Simulation summary

[DFT (r2SCAN)] TaCoSi (P2₁/m): mean imaginary dielectric constant ε₂ due to interband transitions at wavelengths of 800 to 2500 nm = 31
[DFT (r2SCAN)] HfWMn₂ (P4/mmm): volume-specific absorption cross-section σ_abs/V of a small sphere in H₂O (400–700 nm) = 7.0 μm²/μm³, volume-specific absorption cross-section σ_abs/V of a small sphere in H₂O (700–1350 nm) = 2.1 μm²/μm³
[r2SCAN+rVV10] C₁₂H₄₀As₂Mn₃N₈S₈ (P-1): electron effective mass me* along the a direction = 0.49 m_e, electron effective mass at 14° from [01−1] = 12 m_e, electron effective mass at 16° from [011] = 33 m_e
[DFT (r2SCAN)] Gd₃Am₂O₁₀ (C2/m): modulus of the Gd atomic spin moment with SO coupling = 6.83 μB, modulus of the Am atomic spin moment with SO coupling = 3.76 μB, modulus of the O atomic spin moment with SO coupling = 0.17 μB, net spin moment μS from a spin-orbit calculation = 27.65 μB per formula unit
[DFT (r2SCAN)] Ti2MoIr (Fm-3m): volume-specific absorption cross-section σ_abs/V of a small sphere in H₂O (400–700 nm) = 8.6 μm²/μm³, volume-specific absorption cross-section σ_abs/V of a small sphere in H₂O (700–1350 nm) = 4.6 μm²/μm³
[r2SCAN+rVV10] SrPuH2Cl8 (C2/m): magnetic moment at the Pu site = 3.84 μB
[r2SCAN+rVV10] Rb₂CuPuBr₆ (C2/m): average volume per atom = 33 Å³/atom
[DFT (r2SCAN)] Ta₅NbW₄ (P4/mmm): spectral extent of optical hyperbolicity = 0.00 eV, mean imaginary dielectric constant ε₂ due to interband transitions at wavelengths of 800 to 2500 nm = 25